First-principles data

We ran r2SCAN with half a core hole on an O atom (neighbours In at 2.12 Å (which has 5 O), In at 2.13 Å (5 O), In at 2.19 Å (6 O), In at 2.26 Å (6 O)) in amorphous-phase In2O3 (defect-free, quenched sample 4, 1 eV broadening, energy scale calibrated to ZnO's measured peak) (remark: such values missed their lab check; a learned potential made the glass) and found that its O K-edge onset energy (σ = 0.25 Mb) is 531.62 eV, its centre of gravity of the oxygen K-edge X-ray absorption spectrum over 528–548 eV is 538.29 eV, its 1st peak energy in O K-XANES (of 3 peaks) is 534.0 eV, its position of the 2nd of 3 oxygen K-edge absorption peaks is 538.4 eV and its E_peak (O K-edge absorption, peak 3 of 3) is 545.6 eV. We ran LAK with a full core hole on r2SCAN geometries on an O atom (neighbours Ga at 1.88 Å (which has 5 O), In at 2.10 Å (5 O), In at 2.18 Å (6 O)) in amorphous In-Ga-Zn oxide (In:Ga:Zn = 1:3:2) (defect-free, quenched sample 3, 1 eV broadening, energy scale calibrated to ZnO's measured peak) (remark: such values missed their lab check; a learned potential made the glass) and found that its O K-edge onset energy (σ = 0.25 Mb) is 531.76 eV, its centre of gravity of the oxygen K-edge X-ray absorption spectrum over 528–548 eV is 538.39 eV, its 1st peak energy in O K-XANES (of 4 peaks) is 533.5 eV, its position of the 2nd of 4 oxygen K-edge absorption peaks is 538.0 eV, its E_peak (O K-edge absorption, peak 3 of 4) is 540.2 eV and its O K-edge NEXAFS peak position (4th of 4) is 545.5 eV. When an O atom (neighbours Ga at 1.79 Å (which has 4 O), In at 2.02 Å (5 O)) in amorphous-phase InGaZnO4 (defect-free, quenched sample 8, 1 eV broadening, energy scale calibrated to ZnO's measured peak) is calculated with r2SCAN with half a core hole (remark: such values missed their lab check; a learned potential made the glass), the O K-edge onset energy (σ = 0.25 Mb) is 531.12 eV, the centre of gravity of the oxygen K-edge X-ray absorption spectrum over 528–548 eV is 538.40 eV, the 1st peak energy in O K-XANES (of 2 peaks) is 536.0 eV and the position of the 2nd of 2 oxygen K-edge absorption peaks is 545.4 eV. When an O atom (of a hydroxyl; neighbours Zn at 2.03 Å (which has 4 O), In at 2.25 Å (6 O), In at 2.33 Å (6 O); H at 0.971 Å; 0.97 Å from the defect) at interstitial H (charge +1; as a hydroxyl; nearest metals Zn at 2.4 Å, Zn at 2.6 Å, In at 2.7 Å, In at 2.9 Å and Zn at 3.0 Å) in non-crystalline In–Ga–Zn oxide with [In]:[Ga]:[Zn] = 5:1:6 (1 eV broadening, energy scale calibrated to ZnO's measured peak) is calculated with LAK with a full core hole on r2SCAN geometries (remark: such values missed their lab check; a learned potential made the glass), the O K-edge onset energy (σ = 0.25 Mb) is 533.28 eV, the centre of gravity of the oxygen K-edge X-ray absorption spectrum over 528–548 eV is 539.07 eV, the 1st peak energy in O K-XANES (of 2 peaks) is 535.8 eV and the position of the 2nd of 2 oxygen K-edge absorption peaks is 539.3 eV.